matlockite-type SrFCl (P4/nmm); r2SCAN; average electron effective mass: 0.54 m0
Cu₂SnF₆ (P3̄1m); PBE; net magnetization: 0.02 Bohr magnetons per atom
AgAlTi₂O₆ (P4/mmm); PBE+U; computed VBM–CBM gap: 0.00 eV
Co₂PdGe (Fm3̄m); SevenNet-l3i5 (machine-learned potential); V/N: 12.8 Å³/atom